Relaxed structures from a DFT study of these cases:
- an O vacancy with added 2 H near the interface of amorphous SiO2 on β-Ga2O3(-201)
- an O vacancy near the interface of amorphous SiO2 on β-Ga2O3(-201)

They can include metastable forms and reference structures, such as a clean host or a free molecule. Learned potentials proposed many of the starting structures, and made any amorphous part.

A periodic cell (Ga60H2O155Si33, charge +4), relaxed in HSE06:
250
Lattice="10.5862 0 0 0.3246 10.5813 0 0 0 27.0751" pbc="T T T"
Ga 8.038 0.611 0.338
Ga 4.13 6.842 0.361
Ga 10.325 2.904 0.591
Ga 1.806 4.782 0.658
O 9.816 1.133 0.817
O 3.547 5.182 0.911
O 5.862 7.187 0.923
O 8.1 9.418 0.883
O 9.012 6.514 0.998
O 1.464 3.067 1.14
O 2.081 0.359 1.209
Ga 6.428 8.856 1.25
O 10.787 8.899 1.238
O 7.009 1.645 1.415
O 3.073 8.026 1.394
O 4.165 2.403 1.472
O 6.351 4.498 1.465
O 5.189 10.123 1.495
O 9.151 3.844 1.59
O 0.896 5.984 1.691
Ga 0.203 0.113 2.229
Ga 4.614 4.103 2.202
Ga 5.368 1.229 2.281
Ga 7.5 3.249 2.257
Ga 6.642 6.127 2.318
Ga 9.081 8.504 2.254
Ga 2.524 2.122 2.388
Ga 1.504 7.578 2.392
Ga 3.564 9.639 2.364
Ga 9.752 5.474 2.47
O 7.257 8.036 2.961
O 9.58 10.09 3.247
O 0.837 1.54 3.306
O 1.747 9.338 3.303
O 3.533 0.758 3.429
O 5.844 2.896 3.437
O 3.048 3.681 3.427
O 8.03 5.367 3.434
O 5.153 5.701 3.41
O 10.095 7.318 3.382
O 6.39 0.159 3.647
O 8.556 2.336 3.696
O 4.56 8.591 3.678
O 0.158 4.439 3.765
O 2.347 6.586 3.799
Ga 8.077 0.638 4.105
Ga 10.282 2.717 4.131
Ga 1.895 4.85 4.162
Ga 4.085 6.91 4.195
Ga 6.235 9.081 4.184
Ga 3.508 0.945 5.248
Ga 5.69 3.081 5.221
Ga 7.875 5.216 5.242
Ga 10.028 7.316 5.223
Ga 1.628 9.43 5.164
O 5.163 1.437 5.898
O 7.347 3.584 5.912
O 9.525 5.686 5.936
O 1.088 7.808 5.871
O 3.276 9.875 5.851
O 0.16 0.034 6.01
O 7.971 0.708 6.028
O 10.194 2.814 6.047
O 8.846 8.5 6.012
O 6.109 9.171 6.039
O 2.37 2.134 6.083
O 4.572 4.236 6.125
O 1.78 4.927 6.066
O 6.715 6.377 6.091
O 3.945 7.045 6.076
Ga 0.806 1.553 7.01
Ga 8.419 2.441 6.992
Ga 2.989 3.672 7.045
Ga 10.633 4.542 7.029
Ga 5.139 5.809 7.043
Ga 2.181 6.687 7.006
Ga 7.297 7.947 7.029
Ga 4.318 8.819 7.041
Ga 9.502 10.043 6.962
Ga 6.193 0.35 7.057
O 9.586 1.222 8.053
O 1.226 3.331 8.127
O 9.072 3.932 8.146
O 3.378 5.43 8.079
O 0.658 6.079 8.109
O 5.548 7.591 8.062
O 2.784 8.21 8.099
O 7.691 9.666 8.069
O 4.954 10.352 8.104
O 6.895 1.86 8.171
O 10.478 9.022 8.295
O 1.762 0.533 8.351
O 3.971 2.647 8.418
O 6.146 4.786 8.431
O 8.32 6.909 8.358
Ga 7.901 5.179 8.686
Ga 10.067 7.304 8.698
Ga 5.687 3.049 8.821
Ga 1.614 9.413 8.809
Ga 3.466 0.943 8.912
Ga 9.414 1.364 9.853
Ga 3.203 5.587 9.874
Ga 5.324 7.817 9.853
Ga 7.509 9.797 9.884
Ga 1.103 3.42 9.953
O 4.847 6.141 10.473
O 9.159 10.338 10.488
O 0.41 1.863 10.616
O 9.981 7.351 10.623
O 7.021 8.102 10.58
O 4.227 8.993 10.648
O 2.74 3.976 10.685
O 7.801 5.283 10.686
O 2.148 6.851 10.677
O 1.387 9.496 10.686
O 5.994 0.297 10.755
O 3.183 1.17 10.762
O 5.692 3.267 10.787
O 10.496 4.647 10.781
Ga 6.02 5.016 11.23
O 8.305 2.385 11.276
Ga 8.322 7.105 11.458
Ga 0.673 6.222 11.552
Ga 10.327 9.262 11.607
Ga 2.767 8.412 11.701
Ga 6.468 1.737 11.792
Ga 9.031 4.152 11.792
Ga 1.521 0.696 11.867
Ga 3.524 2.741 11.939
Ga 4.687 10.449 11.924
O 8.804 8.636 12.507
O 10.433 0.217 12.67
O 4.848 1.661 12.713
O 2.993 10.021 12.685
O 0.788 7.848 12.811
Ga 9.15 1.439 12.915
O 1.945 2.296 12.892
O 1.364 5.184 12.937
O 8.758 5.847 12.914
O 3.723 7.22 12.899
O 6.024 5.627 12.992
O 5.713 9.29 13.115
O 7.492 0.751 13.255
O 9.693 3.162 13.289
H 5.364 5.042 13.422
Ga 7.481 9.496 13.383
O 3.878 4.258 13.504
Ga 0.884 3.544 13.699
Ga 2.884 5.877 13.725
Ga 5.369 7.571 13.768
H 3.955 3.661 14.258
O 7.258 7.643 14.288
Si 8.37 6.455 14.428
Si 0.545 7.845 14.433
O 9.732 7.19 14.928
O 1.663 6.748 15.024
O 0.823 9.323 14.967
O 0.859 4.144 15.411
O 4.654 7.212 15.385
O 7.89 5.258 15.454
O 9.26 0.448 15.623
O 7.591 2.59 15.798
Si 1.463 5.449 16.093
Si 0.494 10.452 16.088
O 1.172 1.151 16.244
O 3.07 5.226 16.246
Si 7.181 4.071 16.293
O 5.571 4.207 16.285
Si 8.085 1.18 16.491
O 3.312 2.774 16.612
Si 4.718 7.993 16.772
O 3.786 9.334 16.848
O 6.841 0.242 16.887
Si 4.072 4.151 16.957
O 6.273 8.413 17.076
Si 2.088 1.965 17.343
O 0.578 6.016 17.265
O 0.482 9.618 17.441
O 8.849 1.657 17.822
O 7.765 4.12 17.95
O 4.124 7.111 18.007
Si 6.672 9.689 17.994
O 2.899 0.974 18.285
O 1.225 2.946 18.307
Si 3.711 10.036 18.329
O 4.235 4.542 18.509
O 8.99 6.284 18.73
O 6.303 6.168 18.836
Si 10.62 6.296 18.762
O 5.285 10.04 18.799
Si 8.324 2.711 18.893
Si 4.686 6.026 19.047
Si 0.895 9.239 18.962
O 7.914 9.425 18.997
Si 7.686 5.473 19.126
O 2.495 9.349 19.171
O 0.529 7.707 19.26
O 6.943 2.264 19.551
O 9.599 3.11 19.739
Si 0.592 3.519 19.704
O 0.622 5.13 19.674
O 10.442 10.145 19.816
Si 8.906 9.783 20.256
O 7.686 4.765 20.532
O 4.203 6.253 20.537
O 7.969 0.471 21.015
Si 6.788 1.551 21.041
O 1.293 3.082 21.052
O 5.335 0.899 21.177
O 9.035 8.56 21.292
O 3.204 10.303 21.698
Si 7.132 4.315 22.03
Si 4.026 0.824 22.137
O 7.162 2.703 22.1
O 5.595 4.748 22.138
Si 4.269 5.673 22.069
O 3.436 2.309 22.182
O 2.917 4.825 22.338
Si 2.24 3.357 22.35
O 0.822 8.808 22.526
Si 9.767 8.666 22.753
Si 2.101 9.787 22.831
O 8.153 4.979 23.059
O 4.447 6.895 23.08
O 1.143 0.591 23.334
O 9.269 7.347 23.539
O 9.199 10.017 23.454
O 4.551 0.474 23.617
O 1.364 3.119 23.706
O 3.038 9.204 24.004
Si 8.229 6.225 24.104
O 6.714 6.671 24.326
Si 0.833 1.745 24.39
Si 5.205 7.2 24.499
Si 4.366 9.922 24.635
O 9.837 1.622 24.695
O 5.472 8.782 24.781
Si 8.943 0.245 24.85
O 8.765 5.728 25.526
O 7.635 0.7 25.646
O 4.27 6.641 25.663
O 1.545 1.48 25.84
O 9.928 9.716 25.858
O 3.701 0.018 26.066
O 0.233 7.242 26.263
O 1.8 9.403 26.323
Si 2.212 0.224 26.638
Si 0.367 8.793 26.65
O 0.173 4.638 26.688
Si 9.81 6.03 26.697

A periodic cell (Ga60H2O155Si33, charge +3, net moment 1 μB), relaxed in HSE06:
250
Lattice="10.5862 0 0 0.3246 10.5813 0 0 0 27.0751" pbc="T T T"
Ga 8.026 0.612 0.338
Ga 4.121 6.848 0.37
Ga 10.31 2.908 0.6
Ga 1.796 4.782 0.664
O 9.805 1.135 0.808
O 3.538 5.181 0.897
O 5.854 7.192 0.922
O 8.085 9.419 0.873
O 9.005 6.529 0.996
O 1.454 3.063 1.129
O 2.07 0.36 1.207
O 10.779 8.907 1.232
Ga 6.416 8.861 1.272
O 6.986 1.651 1.396
O 3.056 8.03 1.39
O 4.148 2.401 1.466
O 6.335 4.498 1.456
O 5.17 10.124 1.492
O 9.127 3.86 1.569
O 0.878 5.995 1.674
Ga 0.189 0.113 2.233
Ga 4.601 4.101 2.201
Ga 9.069 8.503 2.247
Ga 5.352 1.23 2.284
Ga 7.484 3.249 2.252
Ga 6.627 6.125 2.316
Ga 2.509 2.122 2.39
Ga 1.492 7.576 2.402
Ga 3.551 9.638 2.376
Ga 9.737 5.479 2.474
O 7.247 8.038 2.958
O 9.563 10.091 3.234
O 0.82 1.545 3.296
O 1.735 9.338 3.303
O 3.516 0.757 3.429
O 5.827 2.892 3.427
O 3.03 3.684 3.414
O 8.015 5.368 3.425
O 5.134 5.699 3.396
O 10.087 7.321 3.375
O 6.383 0.147 3.628
O 8.55 2.326 3.663
O 0.153 4.429 3.74
O 4.558 8.579 3.666
O 2.342 6.573 3.785
Ga 8.064 0.637 4.109
Ga 10.265 2.715 4.139
Ga 1.881 4.845 4.175
Ga 4.075 6.904 4.205
Ga 6.226 9.078 4.195
Ga 5.663 3.083 5.216
Ga 7.851 5.225 5.241
Ga 10.007 7.326 5.224
Ga 1.609 9.43 5.173
Ga 3.479 0.944 5.255
O 3.265 9.863 5.84
O 5.143 1.431 5.874
O 7.33 3.58 5.874
O 9.513 5.685 5.906
O 1.077 7.798 5.853
O 0.132 0.042 5.986
O 7.949 0.716 6.016
O 10.165 2.819 6.039
O 8.816 8.515 5.985
O 6.085 9.172 6.039
O 2.334 2.139 6.066
O 4.531 4.243 6.091
O 1.754 4.927 6.067
O 6.682 6.397 6.051
O 3.923 7.041 6.074
Ga 0.771 1.559 7.013
Ga 8.383 2.455 7.003
Ga 2.96 3.673 7.044
Ga 10.596 4.546 7.038
Ga 5.121 5.804 7.033
Ga 2.159 6.682 7.02
Ga 7.274 7.952 7.026
Ga 9.474 10.054 6.959
Ga 6.169 0.358 7.06
Ga 4.299 8.814 7.056
O 9.564 1.221 8.04
O 6.853 1.873 8.139
O 1.184 3.331 8.128
O 9.029 3.957 8.117
O 3.362 5.425 8.082
O 0.628 6.081 8.101
O 5.527 7.574 8.065
O 2.761 8.205 8.086
O 7.668 9.676 8.062
O 4.931 10.356 8.087
O 10.472 9.01 8.247
O 1.747 0.517 8.315
O 8.303 6.91 8.314
O 3.943 2.643 8.38
O 6.131 4.772 8.364
Ga 7.863 5.194 8.715
Ga 10.038 7.311 8.693
Ga 5.652 3.058 8.824
Ga 1.594 9.407 8.8
Ga 3.441 0.944 8.893
Ga 9.422 1.309 9.859
Ga 3.226 5.542 9.893
Ga 5.333 7.742 9.877
Ga 7.496 9.801 9.895
Ga 1.036 3.41 9.969
O 9.195 10.243 10.429
O 4.878 6.06 10.514
O 0.455 1.789 10.575
O 9.97 7.33 10.607
O 7.018 8.104 10.559
O 4.236 8.95 10.629
O 3.202 1.139 10.734
O 2.696 3.946 10.672
O 7.755 5.351 10.659
O 2.14 6.791 10.686
O 1.387 9.45 10.665
O 6.017 0.312 10.791
O 5.6 3.247 10.758
O 10.398 4.581 10.821
O 8.35 2.257 11.207
Ga 6.05 4.942 11.375
Ga 0.623 6.165 11.511
Ga 8.304 7.105 11.455
Ga 10.328 9.225 11.609
Ga 2.758 8.397 11.672
Ga 6.475 1.78 11.849
Ga 1.525 0.685 11.858
Ga 3.543 2.711 11.884
Ga 8.879 4.099 11.872
Ga 4.706 10.429 11.901
O 8.789 8.628 12.501
O 10.439 0.183 12.658
O 4.826 1.636 12.723
O 2.999 10.009 12.653
O 0.78 7.833 12.804
Ga 9.143 1.397 12.899
O 1.965 2.282 12.869
O 1.31 5.16 12.916
O 8.737 5.899 12.94
O 3.685 7.248 12.909
O 5.987 5.754 13.087
O 5.715 9.268 13.099
O 7.499 0.722 13.319
O 9.699 3.098 13.32
Ga 7.483 9.478 13.424
O 3.873 4.275 13.494
H 5.415 5.125 13.57
Ga 2.845 5.858 13.621
Ga 0.877 3.508 13.675
Ga 5.349 7.577 13.776
H 3.864 3.653 14.231
Si 8.38 6.509 14.449
O 7.277 7.71 14.375
Si 0.571 7.838 14.425
O 1.687 6.722 15
O 9.76 7.212 14.955
O 0.872 9.312 14.976
O 0.943 4.115 15.395
O 4.666 7.239 15.411
O 7.914 5.296 15.48
O 9.302 0.448 15.646
O 7.63 2.609 15.817
Si 1.5 5.438 16.079
Si 0.54 10.45 16.082
O 1.221 1.149 16.238
Si 7.212 4.093 16.29
O 5.604 4.224 16.302
O 3.091 5.244 16.327
Si 8.123 1.192 16.491
O 3.359 2.779 16.635
Si 4.741 8.012 16.791
O 6.873 0.263 16.897
O 3.811 9.356 16.875
Si 4.107 4.163 16.98
O 6.293 8.434 17.107
O 0.578 5.998 17.237
Si 2.12 1.974 17.339
O 0.533 9.635 17.449
O 8.877 1.664 17.835
O 7.792 4.135 17.963
O 4.155 7.132 18.035
Si 6.698 9.716 18.003
O 2.91 0.99 18.31
O 1.242 2.949 18.299
Si 3.74 10.057 18.352
O 4.298 4.545 18.536
O 9.022 6.296 18.744
Si 10.653 6.297 18.737
O 5.317 10.079 18.816
Si 8.348 2.726 18.893
O 6.34 6.195 18.857
Si 0.936 9.242 18.963
O 7.941 9.446 19.007
Si 7.718 5.484 19.131
Si 4.723 6.04 19.059
O 0.575 7.705 19.237
O 2.532 9.36 19.198
O 6.972 2.275 19.564
O 9.622 3.128 19.744
Si 0.617 3.529 19.693
O 0.659 5.139 19.66
O 10.479 10.139 19.826
Si 8.938 9.793 20.258
O 7.71 4.779 20.543
O 4.234 6.263 20.55
O 8.01 0.485 21.022
O 1.315 3.093 21.045
Si 6.824 1.56 21.05
O 5.375 0.902 21.203
O 9.056 8.568 21.295
O 3.236 10.308 21.706
Si 7.157 4.326 22.035
Si 4.053 0.833 22.146
O 7.192 2.713 22.11
Si 4.292 5.678 22.075
O 3.458 2.317 22.172
O 5.618 4.752 22.154
Si 2.261 3.362 22.344
O 2.939 4.829 22.342
O 0.843 8.813 22.53
Si 9.787 8.674 22.755
Si 2.122 9.795 22.831
O 8.174 4.989 23.068
O 4.46 6.901 23.087
O 1.158 0.601 23.319
O 9.286 7.357 23.543
O 9.218 10.025 23.452
O 4.558 0.495 23.636
O 1.384 3.122 23.699
O 3.052 9.214 24.008
Si 8.244 6.238 24.11
O 6.728 6.684 24.323
Si 0.85 1.749 24.385
Si 5.218 7.212 24.506
Si 4.378 9.932 24.644
O 9.854 1.627 24.688
O 5.489 8.795 24.775
Si 8.956 0.253 24.851
O 8.769 5.74 25.532
O 7.645 0.712 25.637
O 4.281 6.659 25.667
O 1.565 1.479 25.828
O 9.932 9.718 25.853
O 3.709 0.014 26.078
O 0.236 7.248 26.259
O 1.801 9.408 26.314
Si 2.215 0.224 26.643
O 0.17 4.643 26.684
Si 9.815 6.037 26.706
Si 0.369 8.798 26.651

A periodic cell (Ga60H2O155Si33, charge +2), relaxed in HSE06:
250
Lattice="10.5862 0 0 0.3246 10.5813 0 0 0 27.0751" pbc="T T T"
Ga 4.166 6.912 0.294
Ga 8.07 0.645 0.404
Ga 10.354 2.923 0.649
Ga 1.812 4.831 0.653
O 3.57 5.239 0.824
O 9.854 1.151 0.868
O 5.899 7.245 0.89
O 8.137 9.457 0.958
O 1.525 3.084 1.09
O 8.96 6.492 1.06
O 2.134 0.314 1.214
Ga 6.455 8.902 1.307
O 10.798 8.879 1.301
O 3.144 8.054 1.429
O 7.046 1.705 1.451
O 4.212 2.458 1.485
O 6.387 4.536 1.455
O 5.233 10.188 1.53
O 9.189 3.873 1.638
O 0.916 6.033 1.697
Ga 4.641 4.18 2.182
Ga 0.254 0.142 2.278
Ga 5.41 1.293 2.33
Ga 7.532 3.309 2.316
Ga 6.697 6.169 2.289
Ga 2.57 2.187 2.394
Ga 1.558 7.617 2.405
Ga 9.102 8.566 2.351
Ga 3.613 9.686 2.402
Ga 9.78 5.518 2.525
O 7.273 8.075 2.997
O 0.886 1.608 3.301
O 1.792 9.393 3.335
O 9.633 10.143 3.313
O 3.073 3.767 3.392
O 5.172 5.773 3.354
O 10.107 7.35 3.429
O 3.579 0.835 3.455
O 5.884 2.959 3.465
O 8.042 5.38 3.454
O 6.452 0.199 3.673
O 8.614 2.374 3.721
O 4.61 8.654 3.708
O 0.217 4.476 3.769
O 2.393 6.639 3.806
Ga 8.124 0.696 4.178
Ga 10.33 2.767 4.181
Ga 1.938 4.911 4.203
Ga 4.135 6.964 4.214
Ga 6.278 9.135 4.247
Ga 1.696 9.515 5.208
Ga 3.571 1.037 5.285
Ga 5.748 3.172 5.256
Ga 7.917 5.311 5.279
Ga 10.079 7.404 5.28
O 5.234 1.519 5.913
O 7.413 3.662 5.914
O 9.585 5.756 5.927
O 1.154 7.887 5.875
O 3.35 9.963 5.873
O 6.754 6.51 6.048
O 8.901 8.611 6.028
O 0.244 0.127 6.06
O 8.039 0.813 6.08
O 2.437 2.235 6.108
O 10.253 2.903 6.077
O 4.61 4.344 6.103
O 1.824 5.011 6.086
O 3.999 7.131 6.081
O 6.168 9.273 6.088
Ga 2.236 6.78 7.037
Ga 9.57 10.135 7.021
Ga 6.258 0.471 7.121
Ga 0.886 1.659 7.07
Ga 8.472 2.561 7.054
Ga 3.057 3.779 7.086
Ga 10.672 4.649 7.076
Ga 5.206 5.906 7.056
Ga 7.367 8.033 7.077
Ga 4.391 8.92 7.087
O 9.688 1.331 8.072
O 1.279 3.425 8.145
O 3.424 5.531 8.08
O 0.702 6.19 8.121
O 5.611 7.677 8.065
O 2.848 8.314 8.098
O 7.778 9.797 8.09
O 6.946 1.988 8.224
O 9.126 4.047 8.183
O 5.026 10.469 8.154
O 8.407 6.974 8.341
O 10.567 9.1 8.32
O 1.885 0.649 8.431
O 4.072 2.758 8.441
O 6.243 4.872 8.355
Ga 7.951 5.278 8.843
Ga 10.127 7.395 8.83
Ga 5.764 3.21 8.938
Ga 1.701 9.514 8.855
Ga 3.584 1.079 9.021
Ga 9.567 1.49 9.868
Ga 3.239 5.715 9.892
Ga 5.436 7.844 9.884
Ga 7.611 9.946 9.918
Ga 1.184 3.557 9.981
O 4.93 6.161 10.399
O 7.122 8.268 10.468
O 9.277 10.469 10.481
O 0.583 1.959 10.648
O 2.826 4.068 10.615
O 4.31 9.052 10.629
O 7.851 5.339 10.747
O 2.184 6.973 10.684
O 10.006 7.457 10.708
O 1.495 9.602 10.708
O 6.059 0.46 10.798
O 3.498 1.364 10.938
O 5.772 3.392 10.895
O 10.654 4.782 10.865
O 8.463 2.519 11.154
Ga 8.171 7.181 11.598
Ga 10.401 9.332 11.597
Ga 5.761 5.186 11.707
Ga 0.758 6.365 11.697
Ga 2.826 8.501 11.743
Ga 6.652 1.901 11.759
Ga 9.097 4.363 11.776
Ga 4.829 10.414 11.856
Ga 1.69 0.872 11.977
Ga 3.695 3.068 12.034
O 8.852 8.783 12.493
O 6.549 6.573 12.598
O 10.585 0.328 12.665
Ga 9.339 1.595 12.748
O 3.149 10.159 12.691
O 0.95 8.039 12.824
O 4.401 4.621 12.914
O 9.092 6.068 12.948
O 3.85 7.442 12.925
O 2.122 2.507 12.971
O 1.706 5.356 13.013
O 7.7 0.905 13.089
O 5.219 2.016 13.127
O 9.804 3.302 13.189
O 5.881 9.54 13.19
Ga 7.687 9.685 13.539
Ga 0.963 3.781 13.663
Ga 5.582 7.75 13.707
Ga 3.341 5.944 13.848
H 6.782 3.681 14.113
Si 8.569 6.757 14.419
Si 0.737 8.052 14.45
O 7.459 7.987 14.49
Si 5.85 2.619 14.553
O 9.923 7.457 14.95
O 0.886 9.547 14.995
O 1.793 6.99 15.105
O 4.75 6.949 15.209
O 0.452 4.49 15.261
O 6.723 1.56 15.403
O 8.035 5.587 15.383
O 4.724 3.183 15.552
H 8.67 4.902 15.612
O 9.124 10.514 15.69
O 2.942 5.042 15.757
Si 1.359 5.611 15.933
Si 10.666 10.195 16.238
Si 7.593 0.748 16.481
Si 3.637 3.765 16.571
O 0.538 0.939 16.723
O 2.346 2.827 16.66
Si 4.624 7.605 16.693
O 3.662 8.924 16.75
O 6.116 8.003 17.185
O 6.854 10.424 17.233
O 0.71 6.021 17.313
O 10.647 9.08 17.393
O 8.439 1.614 17.517
Si 1.72 1.663 17.575
O 2.976 0.706 17.847
O 3.951 6.665 17.831
O 4.222 4.173 18.019
O 7.857 3.994 18.145
Si 6.389 9.226 18.208
Si 3.505 9.729 18.168
Si 10.486 6.087 18.722
O 8.871 6.265 18.674
Si 8.108 2.544 18.786
Si 4.593 5.564 18.827
O 1.19 2.291 18.945
O 6.177 5.844 18.854
Si 0.595 8.923 18.925
O 4.945 9.545 18.913
O 2.165 9.305 18.981
Si 7.655 5.283 19.105
O 7.569 8.967 19.265
O 0.261 4.72 19.45
O 0.476 7.402 19.437
O 6.76 2.039 19.511
O 10.13 9.844 19.749
O 9.359 2.552 19.799
Si 0.254 3.182 19.914
O 4.017 5.688 20.325
Si 8.646 9.507 20.357
O 7.734 4.803 20.643
Si 6.654 1.414 21.014
O 7.739 0.232 21.069
O 5.17 0.812 21.196
O 0.778 3.211 21.417
O 8.877 8.363 21.455
O 3.046 10.15 21.643
O 3.103 2.204 21.863
Si 4.201 5.45 21.948
Si 3.793 0.769 22.035
O 7.111 2.574 22.04
Si 7.109 4.197 22.022
O 5.544 4.575 22.127
Si 2.052 3.293 22.407
O 2.844 4.697 22.417
O 0.7 8.682 22.561
Si 1.966 9.679 22.809
O 4.402 6.757 22.88
Si 9.664 8.518 22.859
O 8.05 4.786 23.187
O 1.023 0.502 23.293
O 4.18 0.585 23.599
O 9.13 9.884 23.567
O 9.228 7.187 23.663
O 1.446 2.987 23.887
O 2.901 9.117 23.994
Si 8.135 6.08 24.162
O 6.633 6.607 24.281
Si 5.136 7.194 24.291
O 5.432 8.802 24.33
Si 0.824 1.602 24.438
Si 4.257 9.867 24.518
O 9.823 1.552 24.743
Si 8.916 0.188 24.913
O 8.615 5.639 25.632
O 4.239 6.826 25.568
O 7.619 0.66 25.717
O 1.567 1.256 25.841
O 9.959 9.732 25.95
O 4.054 10.354 26.057
O 10.689 7.213 26.284
O 1.817 9.224 26.399
Si 2.253 0.042 26.663
O 0.142 4.645 26.72
Si 9.712 5.987 26.744
Si 0.337 8.735 26.715
